First-principles data

We ran r²SCAN+U on CaMo$_{2}$O$_{4}$ (space group Fd$\bar{3}$m) and found that its magnetization M is 0.0 μ_B/atom.
When V$_{5}$Al$_{2}$C$_{3}$ (space group R$\bar{3}$m) is calculated with r2SCAN meta-GGA, the √⟨u²⟩ per Cartesian component for V at 0 K is 0.035 Å, the √⟨u²⟩ per Cartesian component for Al at 0 K is 0.050 Å and the √⟨u²⟩ per Cartesian component for C at 0 K is 0.049 Å.
When Ba3MgTa2O9 (space group P-3m1) (at 600 K) is calculated with r2SCAN meta-GGA, the percentage ratio of third-order to harmonic forces under classical thermal sampling is 19, the 4ph percentage of the scattering rate of heat-carrying modes is 11 and the percentage contribution of tunneling to thermal conductivity is 19.
When Li2(OH)I (space group Pnma) is calculated with r2SCAN meta-GGA, the enthalpy of formation is -1.6 eV/atom.